Formula	Symmetry	Case	Theory	Result
C2HfSi	P3m1	-2.4% uniaxial strain along [1-100]	SevenNet-0 (machine-learned potential)	E(ε) − E(0) 5.198 meV per atom; axial stress under uniaxial loading (tensile positive) -5.320 GPa
ZnO	F-43m	-2.4% uniaxial strain along [110]	PET-MAD-S 1.6 (machine-learned potential)	E(ε) − E(0) 2.529 meV per atom; axial stress under uniaxial loading (tensile positive) -2.813 GPa
AlN3ScY	P3m1	-3% biaxial strain in the (0001) plane	SevenNet-l3i5 (machine-learned potential)	E(ε) − E(0) 26.04 meV per atom; average in-plane normal stress (+ tensile, − compressive) -12.50 GPa
GaN2Sc	P3m1	+2% biaxial strain in the (0001) plane	MACE-MPA-0 (machine-learned potential)	E(ε) − E(0) 5.409 meV per atom; average in-plane normal stress (+ tensile, − compressive) 3.195 GPa
3C-CSi	-	-1.2% biaxial strain in the (001) plane	GFN1-xTB (tight binding)	E(ε) − E(0) 3.603 meV per atom; average in-plane normal stress (+ tensile, − compressive) -4.313 GPa
O2Ru	P42/mnm	+1.5% biaxial strain in the (001) plane	GFN1-xTB (tight binding)	E(ε) − E(0) 4.824 meV per atom; average in-plane normal stress (+ tensile, − compressive) 4.068 GPa
C15 W2Zr	-	+1% biaxial strain in the (110) plane	EAM (force field)	E(ε) − E(0) 4.250 meV per atom; average in-plane normal stress (+ tensile, − compressive) 3.638 GPa
KLiTe	P4/nmm	+1% uniaxial strain along [001]	DFT-PBEsol	E(ε) − E(0) 0.131 meV per atom; axial stress under uniaxial loading (tensile positive) 0.231 GPa